Simulation summary

Calculations on MgCePd2P2 in P-3m1 with r2SCAN yield a ΔHf of -1.05 eV per atom.